Calculated properties

Ag$_3$CuF$_6$ (P2$_1$/c) by r2SCAN+rVV10 => volumetric mass density 6.35 g/cm^3, energy above the convex hull of competing phases -15 meV atom⁻¹, cohesive energy of the solid 3.35 eV per atom